DFT results

a Zn2MgO3(11-20) slab (P3m1) (thickness t = 4.8 Å) was studied in DFT-LDA, where its electron affinity (EA) equals 4.00 eV.

Within HSE, a rock-salt YN(110) slab (thickness t = 10.3 Å) is found to have an electron affinity (EA) of 1.91 eV.

Within PBEsol+D3, a (10-10) surface slab of AlAs (approx. thickness 14 Å, Sb instead of the outermost As) is found to have an electron affinity (EA) of 3.85 eV.

Within HSE06@PBE, a 2D form of PtSnS3Se (Pm) (1L) (remark: doubtful) is found to have an electron affinity (EA) of 4.75 eV.

an ordered Sc0.5In0.5N(11-20) slab (P3m1) (thickness t = 7.1 Å) was studied in GGA-PBE, where its electron affinity (EA) equals 3.19 eV.

a GaInPAs(11-20) slab (P3m1) (thickness t = 4.1 Å) was studied in r2SCAN+D3(BJ), where its electron affinity (EA) equals 3.63 eV.

A sheet of WSSe (Pm) (1 layer) was studied in optB86b-vdW (remark: doubtful), where its electron affinity (EA) equals 3.44 eV.

A (10-10) film of GaN (about 8 Å thick, with In for the outermost Ga) was studied in DFT-LDA, where its electron affinity (EA) equals 4.83 eV.